DFT results

CdI2-type HfSe2, +3% shear strain between [1-100] and [0001]; HSE06+D3; average nearest-neighbor distance: 2.659 Å; shortest Se–X distance (X in the first shell): 2.659 Å; longest Se–neighbour distance in the first coordination sphere: 2.661 Å
MoN2 [P-6m2, no. 187], -3% biaxial strain in the (0001) plane, other dimensions held; r²SCAN; average nearest-neighbor distance: 1.602 Å; shortest Mo–X distance (X in the first shell): 2.055 Å; longest Mo–neighbour distance in the first coordination sphere: 2.055 Å
InGa3As2Sb2 [R3m, no. 160], on the lattice of InAl3As2Sb2; r²SCAN; average nearest-neighbor distance: 2.547 Å; mean Ga-site bond distance (CN = 4): 2.591 Å
ScInC [R-3m, no. 166], on the lattice of ScInO; r²SCAN; average nearest-neighbor distance: 2.426 Å; mean C-site bond distance (CN = 4): 2.097 Å
Ga2Ge2O7 [C2/m, no. 12], on the lattice of Sc2Ge2O7; HSE; average nearest-neighbor distance: 1.818 Å; mean Ga-site bond distance (CN = 6): 2.101 Å
AuCd5 [P-62m, no. 189], on the lattice of AuAg5; r²SCAN; average nearest-neighbor distance: 2.879 Å; mean Cd-site bond distance (CN = 12): 2.907 Å
rock-salt NaBr [Fm-3m, no. 225], +1.12% shear strain between [110] and [001]; r²SCAN; average nearest-neighbor distance: 2.974 Å; shortest Na–X distance (X in the first shell): 2.974 Å; longest Na–neighbour distance in the first coordination sphere: 2.974 Å
Zn3SSe2 [I-4m2, no. 119], +2.4% biaxial strain in the (001) plane, other dimensions held; r²SCAN; average nearest-neighbor distance: 2.439 Å; shortest S–X distance (X in the first shell): 2.399 Å; longest S–neighbour distance in the first coordination sphere: 2.399 Å